Simulation summary

Task: estimate the GGA-PBEsol result for Sr4Pd2Au in R-3m (R-3m order with 50% unlike pairs).
Answer: DOS near E_F (about ±0.4 eV) 0.511 states/eV per atom and energy measured from that of the R-3m ordering with an unlike-pair fraction of 100% -7.501 meV atom⁻¹

Q: What does r²SCAN+D3(BJ) give for C3Te2 in Cmce, No. 64 (under an applied pressure of 8 GPa)?
A: The DOS near E_F (about ±0.4 eV) is 0.378 states/eV per atom.

Task: estimate the GGA-PBEsol result for Nb3Si5C8 in P3m1, No. 156 (-1.2% uniaxial strain parallel to [1-100]).
Answer: DOS near E_F (about ±0.4 eV) 0.356 states/eV per atom, E(ε) − E(0) 1.999 meV atom⁻¹ and stress along the uniaxial loading direction (positive for tension) -4.135 GPa

Task: estimate the r²SCAN result for Ni6Au2Sn4BiSb in P1, No. 1.
Answer: DOS near E_F (about ±0.4 eV) 0.476 states/eV per atom